First-principles data

Compound	Space group	Case	Method	Remark	Result
Fe2AgS3	No. 64	S-site Bi (Bi_S) (4-fold site), 1 out of 12	r2SCAN meta-GGA	-	density of states within about 0.4 eV of the Fermi level 0.395 states/eV per atom; spin polarisation near the Fermi level -28.57 %; net spin moment of the cell 30.75 μB; largest spin moment on one atom 3.556 μB
Sr2AgAl	No. 11	-	DFT (PBEsol)	-	volume 31.6 Å³ per atom
Zr3CN2	No. 187	N-site P (P_N) (site 1 of 2), 1 out of 12	DFT (PBEsol)	doubtful: the average over energy may be far from the value at the Fermi level itself, and can even change the other way	density of states within about 0.4 eV of the Fermi level 0.277 states/eV per atom
LaNb2O6	C2/m	(110) surface, 14.7 Å film	HSE06 hybrid DFT	-	computed band gap 1.45 eV
SrZrO3	No. 15	(001) surface plane, d_slab = 11.1 Å	HSE12	-	computed smallest direct gap 5.169 eV
ordered InP0.5As0.5	No. 31	(110) surface plane, d_slab = 8.2 Å	r2SCAN meta-GGA	-	ionization energy 5.05 eV
MgCu2P2O8	No. 5	neutral vacancy on the O sublattice (V_O) (site 2 of 4), 52-atom supercell	r2SCAN meta-GGA	doubtful: two programs disagree under PBEsol	net spin moment of the cell 8 μB
TiVO4	No. 51	(100) surface plane, d_slab = 7.6 Å	DFT (PBEsol)	-	work function 4.85 eV
Mg2AgInTe4	No. 121	In-site Ge (Ge_In), 1 out of 4	OFR2	-	substitution energy 1.53 eV
SrMg2Ti2O7	No. 44	neutral O interstitial (O_i), 24-atom supercell	r2SCAN meta-GGA	-	largest shift of a host atom 0.951 Å
skutterudite RhP3	-	Rh-site Fe (Fe_Rh), 1 out of 8	HSE06 hybrid DFT	-	density of states within about 0.4 eV of the Fermi level 0.093 states/eV per atom
Ti3Zn2Ga	No. 123	(110) surface plane, d_slab = 4.0 Å	DFT (PBEsol)	-	density of states within about 0.2 eV of the Fermi level 1.938 states/eV per atom
Ta2Co3Ru	No. 166	-	PET-OMat-S (machine-learned potential)	-	elastic Debye temperature 399.8 K
Mg6CuGa	No. 38	Mg-site Li (Li_Mg) (site 2 of 4), 1 out of 24	r2SCAN meta-GGA	-	density of states within about 0.4 eV of the Fermi level 0.306 states/eV per atom
VIr4Ga3	No. 12	Ga-site Cd (Cd_Ga) (next to 8 Ir and 4 V), 1 out of 12	r2SCAN meta-GGA	-	density of states within about 0.4 eV of the Fermi level 0.384 states/eV per atom; net spin moment of the cell 0.000 μB; largest spin moment on one atom 0.000 μB
Zn3Se2Te	No. 156	neutral Cu interstitial defect (Cu_i), 24-atom supercell	r2SCAN meta-GGA	-	largest shift of a host atom 0.329 Å